{"formula": "B2 VRu", "case": "+2.4% uniaxial strain along [111], other dimensions held", "xc": "HSE", "density of states within about 0.2 eV of the Fermi level [states/eV per atom]": 1.218, "mean Fermi velocity [10⁵ m/s]": 3.925, "energy relative to the unstrained cell [meV/atom]": 6.996, "uniaxial stress, positive in tension [GPa]": 7.673}
{"formula": "BaAlBr6", "sg": "Fm-3m", "xc": "MACE-MPA-0 (machine-learned potential)", "longitudinal speed of sound in a polycrystal [km/s]": 2.843, "transverse speed of sound in a polycrystal [km/s]": 1.196, "elastic Debye temperature [K]": 111.0}
{"formula": "Sn4S5Te3", "sg": "P3m1", "case": "+2% uniaxial strain along [1-100]", "xc": "r²SCAN+D3(BJ)", "lattice constant a [Å]": 3.870, "lattice constant c [Å]": 24.84, "density [g/cm³]": 5.320, "mean distance to the nearest neighbour [Å]": 2.702, "shortest distance from Sn to its first shell of neighbours [Å]": 2.603, "longest distance from Sn to its first shell of neighbours [Å]": 2.905}
{"formula": "RbFeCl3", "sg": "Pm-3m", "case": "-0.75% uniaxial strain along [001]", "xc": "r²SCAN", "remark": "doubtful: the cell isn't fully relaxed", "volume [Å³/atom]": 24.1}
{"formula": "CS₂", "sg": "Cmce", "case": "+4.5% biaxial strain in the (010) plane, other dimensions held", "xc": "HSE06+BSE", "binding energy of the lowest direct exciton [eV]": 3.263, "energy of the lowest bright exciton [eV]": 3.455}
{"formula": "Si-VII", "xc": "r²SCAN+rVV10", "density [g/cm³]": 3.421, "mean distance to the nearest neighbour [Å]": 2.617, "lattice constant a [Å]": 2.617, "lattice constant c [Å]": 4.596, "shortest distance from Si to another atom [Å]": 2.617, "lab value": "Si (Fd-3m): density = 2329 kg/m³ (293 K); Si (Si-IV (2H, hexagonal diamond, lonsdaleite), P63/mmc): c = 6.34 Å (film, epitaxial on wurtzite GaP, X-ray diffraction)"}
{"formula": "BaSrSe2O8", "sg": "P-3m1", "xc": "DFT-LDA", "bulk modulus [GPa]": 62}
{"formula": "BeSiSb₂", "sg": "Amm2", "xc": "MS1", "formation energy [eV/atom]": 0.14}
{"formula": "V-Mn-Co-Pt compound VMnCoPt", "sg": "Pmmm", "xc": "DFT-LDA", "magnetic moment [μB/atom]": 0.28}
{"formula": "Hg₄ZnS₄Se", "sg": "R3m", "xc": "Stillinger-Weber (force field)", "remark": "without LO-TO splitting", "highest zone-center phonon [cm-1]": 406}
{"formula": "CaSn₂Te₃ (calcium tin telluride)", "sg": "P3̄m1", "case": "+1% biaxial strain in the (0001) plane", "xc": "r²SCAN", "volume [Å³/atom]": 33.2}
{"formula": "Ga-Bi compound GaBi", "sg": "Pm3̄m", "xc": "SCAN", "formation energy [eV/atom]": 0.23}
{"formula": "Cd₂HgZnS₄ (cadmium mercury zinc sulfide)", "sg": "R3m", "xc": "HSE", "computed band gap [eV]": 1.59}
{"formula": "Lu₃GaO (lutetium gallium oxide)", "sg": "Pm3̄m", "xc": "GGA-PBEsol", "bulk modulus [GPa]": 101}
{"formula": "La₂Co₂Si (lanthanum cobalt silicide)", "sg": "R3̄m", "xc": "MACE-MPA-0 (machine-learned potential)", "remark": "doubtful: the cell is unstable against strain in DFT", "shear modulus (Hill average) [GPa]": 23.11, "Young's modulus (Hill average) [GPa]": 60.64, "elastic constant C11 [GPa]": 122.0, "elastic constant C12 [GPa]": 34.39, "elastic constant C13 [GPa]": 29.69, "elastic constant C33 [GPa]": 70.39}
{"formula": "PtNi2Si", "sg": "I-4m2", "case": "on the lattice of PtNi2Ga", "xc": "DFT-LDA", "density of states within about 0.2 eV of the Fermi level [states/eV per atom]": 0.719, "mean Fermi velocity [10⁵ m/s]": 3.386, "largest spin moment on one atom [μB]": 0.000}
{"formula": "GeIBr₂", "sg": "C2/m", "xc": "PET-OMAD-S+D3(BJ) (machine-learned potential)", "shear modulus (Hill average) [GPa]": 4.43, "Young's modulus (Hill average) [GPa]": 11.67, "Poisson's ratio (Hill average)": 0.317}
{"formula": "BaFeCoP₂ (barium iron cobalt phosphide)", "sg": "F222", "xc": "SevenNet-l3i5 (machine-learned potential)", "bulk modulus [GPa]": 88}
{"formula": "Nb₄TeS₇", "sg": "P3m1", "xc": "GFN1-xTB (tight binding)", "remark": "doubtful: it relaxed to a cell whose proportions differ from the given one's by over 8%", "volume [Å³/atom]": 16.3}
{"formula": "Nb-Mo-Ga compound NbMoGa₆", "sg": "P4/mmm", "xc": "OFR2", "magnetic moment [μB/atom]": 0.10}
{"formula": "In₄Al₂NAs₅", "sg": "P3m1", "xc": "r²SCAN", "density [g/cm³]": 5.154, "mean distance to the nearest neighbour [Å]": 2.409, "lattice constant a [Å]": 4.087, "lattice constant c [Å]": 20.09, "mean distance from the N site to its 4 nearest neighbours [Å]": 2.277}
{"formula": "URh2Ga2", "sg": "Fmmm", "xc": "GGA-PBEsol", "density [g/cm³]": 11.39, "mean distance to the nearest neighbour [Å]": 2.568, "lattice constant a [Å]": 5.846, "lattice constant b [Å]": 5.858, "lattice constant c [Å]": 9.931, "mean distance from the Ga site to its 5 nearest neighbours [Å]": 2.428}
{"formula": "C₄Cl₃CoO₄Pb", "sg": "R3", "xc": "r²SCAN+D3(BJ)", "volume [Å³/atom]": 20.1}
{"formula": "Li₃NpO₄ (lithium neptunium oxide)", "sg": "Fmmm", "xc": "r²SCAN", "formation energy [eV/atom]": -2.67}
{"formula": "MgSiO3", "sg": "P21/c", "case": "+3% biaxial strain in the (100) plane, other dimensions held", "xc": "r²SCAN+D3(BJ)", "energy relative to the unstrained cell [meV/atom]": 11.96, "mean in-plane stress, positive in tension [GPa]": 5.293}
{"formula": "Ti-V compound Ti₈V", "sg": "I4/mmm", "xc": "GGA-PBEsol", "density of states within about 0.2 eV of the Fermi level [states/eV per atom]": 2.052}
{"formula": "K₂OsO₂F₄", "sg": "C2/m", "xc": "HSE", "remark": "doubtful: two programs disagree under PBEsol", "formation energy [eV/atom]": -2.03}
{"formula": "Rb₂Cd₂PAs", "sg": "P3m1", "case": "on the lattice of Rb2Ge2PAs", "xc": "GGA-PBEsol", "computed band gap [eV]": 0.00}
{"formula": "Hf2CoSi2", "sg": "C2/m", "case": "-1.5% biaxial strain in the (001) plane", "xc": "r²SCAN", "remark": "doubtful", "energy relative to the unstrained cell [meV/atom]": 8.396}
{"formula": "Ga₃BN₂As₂", "sg": "Pm", "xc": "MACE-MPA-0 (machine-learned potential)", "shear modulus (Hill average) [GPa]": 37.36, "Young's modulus (Hill average) [GPa]": 95.78, "Poisson's ratio (Hill average)": 0.282, "longitudinal speed of sound in a polycrystal [km/s]": 4.730, "transverse speed of sound in a polycrystal [km/s]": 2.608, "elastic Debye temperature [K]": 350.6}
{"formula": "C9H8BrNTe", "sg": "P-1", "xc": "r²SCAN+D3(BJ)", "hole mass (harmonic mean over directions) [m_e]": 2.598}
{"formula": "HgMg₂SeTe₂", "sg": "C222", "xc": "r²SCAN", "hole mass (harmonic mean over directions) [m_e]": 0.415}